DFT results

Crystal  Case  Functional  Remark  Reaction barrier referenced to the separately adsorbed reactants [eV]
reaction Mo(CH2CHCHCH2)* + O* → Mo* + CH2CHCH(CH2)O* on Mo(110)  -  r²SCAN+rVV10//rev-vdW-DF2  the same calculation in rev-vdW-DF2 missed its lab check; the path may rise further; a much lower path may exist; only an estimate, as no saddle converged  3.11
the reaction acac* + O* → CH3C(O)CHC(CH2)O* + OH* on Ru(10-11)  acac: acetylacetonate  r²SCAN+rVV10//rev-vdW-DF2  the same calculation in rev-vdW-DF2 missed its lab check  1.20
the reaction C2H4* + O* → CH2CH* + OH* on Ir(111)  -  rev-vdW-DF2  this method missed its lab check  1.26
reaction Rh(chd)* + O* → Rh* + cyclo[CH(O)CHCH2CH2CHCH]* on Rh(211)  chd: 1,3-cyclohexadiene  rev-vdW-DF2  this method missed its lab check; the barrier may be too low, as DFT didn't follow the whole path  2.63